When a scandium interstitial in gamma-tellurium(IV) oxide is calculated with r2SCAN, against HSE06's band edges, the deepest defect level measured from the nearest band edge is 1.91 eV. When mercury tin sulfide (HgSnS) (space group #11) is calculated with r2SCAN+rVV10, the D_calc is 7.08 g/cm3, the energy above the lowest-energy combination of other phases is 91 meV/atom, the cohesion energy is 2.66 eV/atom and the D(E_F) is 0.03 per eV per atom. We ran r2SCAN+rVV10 on Ta2PdSe4S2 (space group C2/m) and found that its compression modulus is 44 GPa. When the (112) surface plane of ZrRhCu2 intermetallic (space group #139) is calculated with r2SCAN+rVV10, the surface energy γ is 2.10 J m⁻².